When the sublimation Al2(OtBu)2(Me)2Cl2(s) → Al2(OtBu)2(Me)2Cl2(g) (molecular crystal, sp. gr. P21/c, Z(primitive) = 2, assumed isotypic with the Ga analogue) is calculated with PBE0-D4//rev-vdW-DF2 (remark: the same calculation in rev-vdW-DF2 missed its lab check on differences between like compounds), the static-lattice sublimation energy is 90.6 kJ mol⁻¹, the ΔH_sub(298 K) estimated as ΔE_static − 2RT is 85.6 kJ mol⁻¹ and the D4 dispersion contribution to the static sublimation energy is 89.9 kJ mol⁻¹.

When a C atom (in C6H19GaN3; bonded to 3 H and N; C-N 1.48 Å; one of 2 alike) of reacted Ga(NMe2)3 (turned into C6H19GaN3 (with H from the slab, on O)) on (101) surface of α-cristobalite SiO2 with a single-silanol density of 4.9 nm⁻² (areal coverage of 0.61 per square nanometer) is calculated with PBEsol ΔSCF on r²SCAN+rVV10 geometries (remark: not checked against measurements; other products may be lower), the core-level C 1s binding-energy shift (relative to C bonded to 3 H and N in gaseous Ga(NMe2)3) is 0.77 eV.

We ran LC-ωPBE-D3(BJ)/SMD//B3LYP-D4 on the aqueous cleavage of the P-O bond of PO(OH)2-OPO(OH)2 (a cluster model of phosphosilicate glass) by F⁻ (3 additional explicit H₂O, etchant at 1 mol L⁻¹, associative reaction path) (remark: this method missed its lab check; the change with temperature is unreliable) and found that its lg(k/s⁻¹) per bond from Eyring theory at 80 °C and c(etchant) = 1 mol/L is 0.5.

When 5-atom indium cluster on an unsupported MoS2 monolayer with one out of 16 upper-layer S atoms missing (minimum-energy configuration found, non-reacted with the surface) is calculated with rev-vdW-DF2 (remark: the same calculation in r2SCAN+rVV10 missed its lab check; each separated part has a vacancy of its own; the flat form isn't level), the island binding energy per atom with respect to well-separated adatoms (> 0 if bound) is -0.34 eV, the detachment energy of one atom to an isolated adatom is -0.70 eV and the energy to split into supported clusters of 3 and 2 atoms is -0.55 eV.

We ran r²SCAN on Mo migration by the vacancy mechanism in Mo2N (I41/amd) (self-diffusion, rich limits set by the pure elements or spontaneous vacancies, ignoring other compounds) (remark: this method missed its lab check; the host's order may not be its lowest; the perfect host can distort, which makes this less sure; a lower path may be missing; diffusion in real samples may be far faster) and found that its activation energy of diffusion with equilibrium vacancies, Mo-rich is 2.54 eV and its activation energy of diffusion with equilibrium vacancies, N-rich is 2.52 eV.

When RuCp2 adsorbed on hydroxylated β-Ga2O3(010), with 5.8 terminal OH and 5.8 bridging OH per nm² (non-dissociative adsorption, θ = 0.73 nm⁻²) is calculated with r²SCAN+rVV10 (remark: not checked against measurements), the adsorption energy E_ads (negative = exothermic) is -0.92 eV.

When the surface reaction HF* + O* → OH* + F* on the Mo(110) surface is calculated with optB88-vdW//rev-vdW-DF2 (remark: not checked against measurements), the ΔEr (each adsorbed species calculated separately) is -0.62 eV.

When t-phase Hf0.5Zr0.5O2 (P42/nmc) with 3.12% Zn (cation-site basis) and 1.56% compensating O vacancies (O-site basis) (epitaxial constraint: polar phase (001), biaxial strain +2%, orientation of lowest energy for this phase, 1 SQS, Zr16Hf15ZnO63) is calculated with LDA (remark: not checked against measurements; the tetragonal cell is distorted, and is tetragonal only on average), the mean electronic dielectric constant is 5.25.

When the gas-phase dissociative electron attachment e⁻ + Ti(NH2)(NMe2) → Ti(NMe2)⁻ + NH2 is calculated with PBE0-D3(BJ)//ωB97X-D3(BJ) (remark: not checked against measurements; a structure keeps a stray imaginary mode), the 0 K thermochemical limit for the reaction is 3.40 eV.

When Al(N(CH3)2)Cl2/CoAl(110) (Al/Co-terminated) is calculated with r²SCAN+rVV10//rev-vdW-DF2 (remark: the same calculation in rev-vdW-DF2 missed its lab check; some starts fell apart, so it may be short-lived; the slab's lower magnetic state isn't used), the E_ads (negative if bound) is -2.53 eV and the E_f [Al(s)/CH4(g)/NH3(g)/HCl(g)/H2(g) references] is -2.90 eV.

When the reaction CHOH* → HCO* + H* on Si-terminated CoSi2(111) is calculated with harmonic transition-state theory on RPBE//rev-vdW-DF2, the log10(k1/s⁻¹), forward step, T = 200 °C is 8.3, the log10(k1/s⁻¹), forward step, T = 300 °C is 9.1, the log10(k1/s⁻¹), forward step, T = 400 °C is 9.7 and the base-10 logarithm of the per-site reverse rate constant in s⁻¹ at 300 °C and unit coverages is 4.8.

We ran ωB97M-V//r²SCAN+rVV10 on the reaction [C5HF6O2]* + Mo(CO)6 → [C5HF6O2]Mo(CO)5* + CO at a full inhibitor layer of hexafluoroacetylacetone (enol) (bound by Hhfac + NH2* → C5HO2F6* + NH3; 1.7 per nm²) on amorphous Si3N4 surface with 4.3 NH2 nm⁻² and 4.3 NH nm⁻² (supercell area of 1.16 nm²) (remark: not checked against measurements; its edge-sharing tetrahedra may be unusually reactive; one patch of a glass that a learned potential made; the slab has a lower form) and found that its transition-state level, with the zero of energy at the separated reactants is 1.14 eV, its energy barrier with respect to the adsorbed state is 1.63 eV, its ΔEr for forming the adsorbed products from the non-interacting reactants is 0.69 eV and its energy of the separated products relative to the separated reactants is 0.85 eV.

When the gas-phase ion-pair formation e⁻ + Ti(NH2)2(NMe2)2 → Ti(NH2)2(NMe2)⁺ + NMe2⁻ + e⁻ is calculated with ωB97M-V//ωB97X-D3(BJ) (remark: not checked against measurements), the 0 K thermochemical limit for the reaction is 8.79 eV.

We ran B2GP-PLYP-D3(BJ)//ωB97X-D3(BJ) on the reaction YCl3(C2H4)(g) + e⁻ → YCl2(C2H4)⁺(g) + Cl⁻(g) + e⁻ (remark: not checked against measurements) and found that its 0 K thermochemical limit for the reaction is 7.91 eV.

We ran HSE06 on r²SCAN geometries on a Ga atom (bonded to 5 O; 3.67 Å from the defect) at an O vacancy holding one H (charge +1; as H on metal; the missing O was bonded to 3 In and 1 Ga; nearest metals In at 2.1 Å, Ga at 2.1 Å, In at 2.4 Å, In at 2.6 Å and In at 3.3 Å) in a-InGaO (In:Ga = 2:1) (remark: such values missed their lab check; a learned potential made the glass) and found that its ⁷¹Ga quadrupole coupling constant (C_Q) is -14.5 MHz.

We ran rev-vdW-DF2 on the elementary step CHCN* + * → CH* + CN* on Al-terminated RuAl(100) (remark: this method missed its lab check) and found that its activation energy from the adsorbed reactant is 1.95 eV.

We ran B2GP-PLYP-D3(BJ)//ωB97X-D3(BJ) on the gas-phase ion-pair formation e⁻ + OSiMe3 → Si(O)Me2⁺ + CH3⁻ + e⁻ (parent molecule: trimethylsiloxyl radical) (remark: not checked against measurements) and found that its 0 K thermochemical limit for the reaction is 10.48 eV.

When the Σ79 (11 1 6)[11-2] symmetric tilt grain boundary in bcc Ta is calculated with RPBE (remark: the same calculation in r2SCAN missed its lab check), the grain boundary energy is 1.485 J m⁻².

When polar orthorhombic Hf0.5Zr0.5O2 (space group 29) with cation-site Dy at 6.25% and compensating O vacancies on 1.56% of the O sublattice (stress-free, one Hf15Zr15Dy2O63 SQS, monodomain, 1 = long axis, 3 = polarization direction with fluorite as the nonpolar reference) is calculated with PBEsol (remark: not checked against measurements), the stiffness tensor element c11 is 360 GPa, the stiffness tensor element c22 is 370 GPa, the stiffness tensor element c33 is 365 GPa, the stiffness tensor element c23 is 125 GPa, the stiffness tensor element c13 is 116 GPa and the stiffness tensor element c12 is 146 GPa.

We ran HSE06 on r²SCAN+rVV10 geometries on Lu,Nb co-doped antipolar orthorhombic Pbca HfO2 with 3.12% Lu and 3.12% Nb on the cation sites (zero pressure, one Hf30LuNbO64 SQS) (remark: not checked against measurements) and found that its calculated Eg (counting any defect levels) is 4.73 eV.

When the Cu_Ta defect in B-ditantalum pentoxide (optimal growth conditions for doping, Cu at -0.47 eV and Ta at -8.07 eV on a chemical-potential scale where the pure elements are 0) is calculated with r²SCAN with HSE06 band edges (remark: not checked against measurements), the defect formation energy ΔHD,q (q = -2, EF = EV) is 7.35 eV, the defect formation energy ΔHD,q (q = -3, EF = EV) is 9.65 eV, the defect formation energy ΔHD,q (q = -4, EF = EV) is 13.62 eV and the ΔHf (EF = E_VBM + Eg/2) is 2.54 eV.

When hcp Ru(0001) surface with a single Ti adatom per surface supercell (in-plane cell area 101 Å²) is calculated with r²SCAN (remark: not checked against measurements), the k∥-conserving fraction of electron reflection is 0.62 and the electron band-switching probability on reflection is 0.32.

We ran r²SCAN-D4//ωB97X-D3(BJ) on the gas-phase reaction CH3C(O)OH + Si(OCH3)(OSiH3)3 → Si(OH)(OSiH3)3 + CH3OC(CH3)O (second reactant: a molecular model of a methoxy group; surface modeled: silica) (remark: not checked against measurements) and found that its ΔH of reaction at 298 K is -12.3 kJ mol⁻¹.

We ran binary-encounter-Bethe (BEB) theory on Hartree-Fock orbitals with an ωB97M-V threshold on gaseous Ag(MeCp) (name: (methylcyclopentadienyl)silver) (remark: not checked against measurements; Hartree-Fock's electronic state may differ from DFT's) and found that its maximum of the total ionization cross section σ_ion(E) for electron collisions is 19.9 Å² and its electron energy at the ionization cross section maximum is 72 eV.

We ran r²SCAN+rVV10 on a t-Hf0.5Zr0.5O2 (110) slab in vacuum (P42/nmc, 6 cation layers) (Miller indices referred to a 3.6 × 3.6 × 5.2 Å cell, alternating Hf and Zr planes, under -1.5% biaxial strain, clean surfaces) (remark: this method missed its lab check; it may have no barrier to the lower form; only metastable) and found that its expansion (+) or contraction (−) of the 1–2 cation layer spacing relative to bulk (numbering starts at the outermost layer, both faces averaged) is 2.7 %, its expansion (+) or contraction (−) of the 2–3 cation layer spacing relative to bulk (numbering starts at the outermost layer, both faces averaged) is 1.0 % and its expansion (+) or contraction (−) of the 3–4 cation layer spacing relative to bulk (numbering starts at the outermost layer, both faces averaged) is 0.6 %.

When rutile TiO2 with 2 Ti replaced by In and 2 interstitial hydrogen in a supercell of 8 formula units (lowest arrangement found, stress-free, space group Ima2, the ideal rutile cell's axes a ≤ b) is calculated with r²SCAN+rVV10 (remark: not checked against measurements), the cell length a is 4.710 Å, the b-axis lattice constant is 4.710 Å, the unit-cell dimension c is 3.058 Å, the volume per f.u. is 33.87 Å^3 and the largest deviation of α, β or γ from 90° is 3.1 °.

When the gas-phase electron-impact dissociative ionization e + IrO2H2 → IrO2H⁺ + H + 2e is calculated with PBE0-D3(BJ)//ωB97X-D3(BJ) (remark: not checked against measurements), the 0 K thermochemical limit for the reaction is 12.72 eV.

When gaseous Co(CO)(NO)(N2)⁺ (doublet, cation of: carbonyl(dinitrogen)(nitrosyl)cobalt) is calculated with ωB97X-D3(BJ), the Hirshfeld spin population on the nitrosyl ligand is -0.82 and the Hirshfeld spin population on the dinitrogen ligand is 0.02.

When LuAlSi (Cmcm) (at the r2SCAN equilibrium geometry, lattice constants ordered a < c < b) is calculated with PBEsol + Boltzmann transport with a constant mean free path (remark: not checked against measurements), the three-axis-averaged transverse orbital Δρ/ρ(0) at Bℓ = 100 T nm (ℓ the mean free path) is 1.2 %, the three-axis-averaged transverse orbital Δρ/ρ(0) at Bℓ = 1000 T nm (ℓ the mean free path) is 39 %, the longitudinal Lorentz-force magnetoresistance Δρ/ρ0 (three-axis mean, B × mean free path = 100 T nm) is 0.46 % and the longitudinal Lorentz-force magnetoresistance Δρ/ρ0 (three-axis mean, B × mean free path = 1000 T nm) is 16 %.

We ran a collision-limit estimate on PBE0-D3(BJ) on the gas-phase reaction NbCl5(NHMe2) → NbCl5 + HNMe2 (remark: not checked against measurements) and found that its log10(k∞,max/s⁻¹) at 200 °C is 6.4, its log10(k∞,max/s⁻¹) at 300 °C is 8.5 and its log10(k∞,max/s⁻¹) at 400 °C is 10.0.

When an O atom (bonded to 1 In, 1 Ga and 1 Zn; 2.83 Å from the defect) at an O vacancy (charge 0; the missing O was bonded to 2 In, 1 Ga and 1 Zn; nearest metals In at 1.8 Å, In at 1.9 Å, Ga at 2.2 Å, Zn at 2.5 Å and Ga at 3.6 Å) in amorphous phase of In-Ga-Zn-O with 1:3:2 cation stoichiometry is calculated with HSE06 on r²SCAN geometries (remark: such values missed their lab check; a learned potential made the glass), the ¹⁷O quadrupole coupling constant (C_Q) is 4.90 MHz.

When Be-doped wurtzite ZnO with Be on 4.17% of cation sites (σ = 0, Zn46Be2O48 SQS (one configuration), homogeneous P reversal, wurtzite → h-BN-like → inverted wurtzite) is calculated with r²SCAN+rVV10 (remark: not checked against measurements), the barrier height for polarization switching is 128.1 meV per formula unit, the end-point energy difference of the switching path (final minus initial) at fixed dopant arrangement is 0.0 meV per formula unit and the switched charge density along c divided by two (Ps) is 86.9 μC cm⁻².